CdO₄SiZn (I2₁2₁2₁)
functional: MACE-MPA-0+D3(BJ) (machine-learned potential)
volume per atom: 12.8 Å^3/atom